Computed values

## Ra3SrSe4 (Cmmm)
r²SCAN results
ρ$_{calc}$: 5.935 g/cm3
avg. NN distance r$_{NN}$: 3.310 Å
a-axis lattice constant: 9.502 Å
b-axis lattice constant: 13.42 Å
c: 4.745 Å
mean distance between the selenium site and the 6 closest atoms: 3.358 Å

## VRh (Pm-3m)
rSCAN results
formation energy per atom: -0.29 eV/atom

## AgYSrSe$_3$ (C2/m, monoclinic)
DSH results
calculated band gap: 1.99 eV

## AlGa$_3$PAs$_3$ (Pmm2, orthorhombic), +1.5% biaxial strain in the (001) plane, other dimensions held
r²SCAN results
calculated E$_g$ (direct): 1.335 eV

## SnSiP2 (I-42d)
PBEsol results
density of electronic states g(E) within roughly 0.2 eV on either side of the Fermi level: 0.125 states/eV per atom

## Zn$_2$Mg$_3$S$_3$Se$_2$ (R3m, rhombohedral), on the lattice of Cd3Zn2S3Se2
r²SCAN results
remark: without LO-TO splitting
highest-frequency Γ mode without LO–TO splitting: 364 1/cm

## BiAlCa$_2$O$_6$ (R3, rhombohedral)
r²SCAN results
calculated band gap: 2.51 eV

## Al$_2$Ti$_5$ (C2/m, monoclinic), at 6 GPa
HSE06 results
remark: without LO-TO splitting
highest-frequency Γ mode without LO–TO splitting: 350 1/cm